Simulation summary

According to rVV10, SnSe (space group Cmcm) (-0.5% uniaxial strain parallel to [100]) (remark: without LO-TO splitting) has a top optical phonon of 154 cm-1.
According to MACE-MPA-0 (machine-learned potential), W₃MoO₁₂ (space group Pmm2) (remark: without LO-TO splitting) has a top optical phonon of 973 cm-1.